Computed values

Q: What does DFT (r2SCAN) give for the (110) surface of cubic BaTiO3 (space group Pm-3m) (ending in half a plane of O over BaTiO)?
A: The isotropic part of the surface stress tensor (positive for tension) is -1.3 N/m.

Q: What does DFT (r2SCAN) give for the (10-12) surface of Y2ScN3 (space group P-3m1) (ending in Y2ScN3 over Y2ScN3)?
A: The isotropic part of the surface stress tensor (positive for tension) is 2.7 N/m.

Q: What does r²SCAN+rVV10 give for the (100) surface of Cr2TiTe4 (space group C2/m) (ending in half a plane of Ti over Te)?
A: The isotropic part of the surface stress tensor (positive for tension) is 0.0 N/m.

Q: What does DFT (r2SCAN) give for trigonal Al4Ti8CN3 (10-10) (space group P-3m1) (top layer 2 Al (out of Ti4Al2), then 4 Ti (out of Ti4Al2) and CN3)?
A: The isotropic part of the surface stress tensor (positive for tension) is 1.5 N/m.

Task: estimate the DFT (r2SCAN) result for orthorhombic IrErSi (101) (space group Pnma) (top layer Er2Si, then Ir).
Answer: isotropic part of the surface stress tensor (positive for tension) 1.2 N/m

Q: What does r²SCAN+rVV10 give for tetragonal ordered CdTe0.5S0.5 (102) (space group I-42d) (top layer Cd, then Cd2Te2S2)?
A: The isotropic part of the surface stress tensor (positive for tension) is 0.2 N/m.

Q: What does DFT (r2SCAN) give for the (401) surface of V2W5 (space group C2/m) (ending in V2W5 over V2W5)?
A: The isotropic part of the surface stress tensor (positive for tension) is 4.5 N/m.

Q: What does r²SCAN+rVV10 give for orthorhombic AlHg2CuTe4 (110) (space group Pmn2_1) (top layer Al, then Te)?
A: The isotropic part of the surface stress tensor (positive for tension) is 0.4 N/m.

Task: estimate the DFT (r2SCAN) result for the (100) surface of CaRhIn (space group Pnma) (ending in Ca over In).
Answer: isotropic part of the surface stress tensor (positive for tension) 1.5 N/m

Task: estimate the DFT (r2SCAN) result for the (112) surface of SrAl4 (space group I4/mmm) (ending in Al over SrAl2).
Answer: isotropic part of the surface stress tensor (positive for tension) 1.5 N/m

Task: estimate the DFT (r2SCAN) result for tetragonal Au2LaSi2 (103) (space group I4/mmm) (top layer Au, then Si).
Answer: isotropic part of the surface stress tensor (positive for tension) 1.1 N/m

Q: What does r²SCAN+rVV10 give for cubic ordered Mg0.75Cd0.25Se (100) (space group P-43m) (top layer a half layer of Mg, then 2 Se)?
A: The isotropic part of the surface stress tensor (positive for tension) is -0.2 N/m.

Task: estimate the DFT (r2SCAN) result for orthorhombic Co2Ge (001) (space group Pnma) (top layer Co, then Ge).
Answer: isotropic part of the surface stress tensor (positive for tension) 2.6 N/m

Task: estimate the DFT (r2SCAN) result for tetragonal PtRhYSi2 (100) (space group P4/nmm) (top layer PtRhYSi2, then PtRhYSi2).
Answer: isotropic part of the surface stress tensor (positive for tension) 2.7 N/m

Q: What does DFT (r2SCAN) give for the (001) surface of SrPd2As2 (space group I4/mmm) (ending in half a plane of Sr over As)?
A: The isotropic part of the surface stress tensor (positive for tension) is 1.0 N/m.

Q: What does DFT (r2SCAN) give for monoclinic Sc5O2 (331) (space group C2/c) (top layer Sc5O2, then Sc5O2)?
A: The isotropic part of the surface stress tensor (positive for tension) is 1.2 N/m.

Task: estimate the r²SCAN+rVV10 result for triclinic ScPSe2S2 (011) (space group P-1) (top layer Se, then S, P and Sc).
Answer: isotropic part of the surface stress tensor (positive for tension) 0.4 N/m

Q: What does r²SCAN+rVV10 give for the (10-3) surface of CeYb3S6 (space group P21/m) (ending in S over 2 S)?
A: The isotropic part of the surface stress tensor (positive for tension) is 1.1 N/m.

Q: What does DFT (r2SCAN) give for monoclinic K3LaAs2O8 (100) (space group P2_1) (top layer K, then O)?
A: The isotropic part of the surface stress tensor (positive for tension) is 0.2 N/m.

Task: estimate the r²SCAN+rVV10 result for B2 CsI (211) (top layer a half layer of CsI, then CsI).
Answer: isotropic part of the surface stress tensor (positive for tension) 0.2 N/m

Task: estimate the DFT (r2SCAN) result for orthorhombic Ti2B3 (010) (space group Cmcm) (top layer Ti, then B).
Answer: isotropic part of the surface stress tensor (positive for tension) 3.7 N/m

Q: What does DFT (r2SCAN) give for tetragonal CrBaS2 (001) (space group P4/nmm) (top layer S, then Ba)?
A: The isotropic part of the surface stress tensor (positive for tension) is 0.8 N/m.

Q: What does DFT (r2SCAN) give for monoclinic IrAg2CaF8 (001) (space group P2/m) (top layer a half layer of Ag, then F)?
A: The isotropic part of the surface stress tensor (positive for tension) is -0.9 N/m.

Q: What does DFT (r2SCAN) give for monoclinic Ti2La5O12 (11-2) (space group C2/m) (top layer O, then TiO4, O and 5 La)?
A: The isotropic part of the surface stress tensor (positive for tension) is 0.5 N/m.